Calculated properties

Crystal  Case  Method  Remark  Decadic logarithm of the uptake rate ratio r(W(110))/r(Si3N4) at 250 °C  Decadic logarithm of the uptake rate ratio r(W(110))/r(Si3N4) at 400 °C
clean W(110) vs. a-Si3N4 bearing 4.3 NH2/nm² and 4.3 NH/nm²  initial uptake of MoCl5 after the inhibitor hexafluoroacetylacetone (enol) (100 Pa; a full layer wherever it stays), p_precursor = 10 Pa  transition-state theory on r2SCAN+rVV10 (no better than guessing on published processes)  this method missed its lab check on sticking probabilities; first steps on ideal surfaces, not a film's selectivity; one patch of a glass that a learned potential made; the slab has a lower form; this approach missed its lab check on selectivity; uptake on Si3N4 is rough; uptake on W(110) may be too high  11.2  9.9